Calculated properties

According to DFT (r2SCAN), ordered Zr₀.₂Ti₀.₈N(001) surface (Immm) (15.3 Å film) (remark: doubtful: it includes the strain energy of another functional's geometry) has a γ_surf of 2.85 J/m2. According to DFT-PBEsol, TiS(101̄0) surface (P6₃/mmc) (11.3 Å film) (remark: doubtful: it includes the strain energy of another functional's geometry) has a γ_surf of 1.37 J/m2. At the DFT (r2SCAN) level, Lu₄IrCuZn₂(101̄0) surface (R3̄m) (5.5 Å film) shows a γ_surf of 1.48 J/m2. According to DFT (r2SCAN), Zr₂TaC₂N(001) surface (I4/mmm) (20.5 Å film) has a γ_surf of 1.75 J/m2. At the DFT-PBEsol level, the (100) surface of HfO2 (Pca21) (5.2 Å film) shows a γ_surf of 2.85 J/m2. In experiments on Fe (phase not stated), the mean surface energy is 1.95 J/m² (crystal-vapor). According to revPBE, the (10-10) surface of hcp Fe (P63/mmc) (17.0 Å film) (remark: doubtful: it includes the strain energy of another functional's geometry) has a γ_surf of 3.41 J/m2. At the DFT-PBEsol level, tetragonal GdC₂(110) surface (10.4 Å film) (remark: not the ground state) shows a γ_surf of 0.75 J/m2. When InAs (F-43m) is measured, the surface energy is 0.43 J/m² (single crystal, (110) face, indentation). At the DFT (LDA) level, the (11-20) surface of wurtzite InAs (P63mc) (10.7 Å film) shows a γ_surf of 0.60 J/m2. At the DFT-PBEsol level, the (100) surface of LiCuS2 (Pnnm) (11.7 Å film) shows a γ_surf of 0.32 J/m2. According to DFT (r2SCAN), the (100) surface of BaCdPF (P4/nmm) (13.1 Å film) has a γ_surf of 0.73 J/m2. According to EAM (force field), ordered W₀.₆Mo₀.₄(100) surface (C2/m) (19.5 Å film) has a γ_surf of 3.01 J/m2. According to RPBE+D3, Na₃AlGeSe(010) surface (Ima2) (6.9 Å film) (remark: doubtful: it includes the strain energy of another functional's geometry) has a γ_surf of 0.40 J/m2.